Simulation summary

Calculations on Cs2Ga2BiAsO [Cm] with revPBE0 yield a mixing enthalpy with respect to C2/m Cs2Ga2As2O and C2/m Cs2Ga2Bi2O of 25.49 meV atom⁻¹.